HgF2 (Pnma), +2% uniaxial strain along [100] | DFT-r2SCAN | energy relative to the unstrained cell 1.044 meV/atom | uniaxial stress, positive in tension 1.277 GPa